Computed values

Compound & Space group & Functional & E_f [eV per atom] \\
\hline
Sc3Pt2Sn3 & P-62m, No. 189 & PBEsol & -0.96 \\
MgSc5N6 & C2/m, No. 12 & r2SCAN & -1.88 \\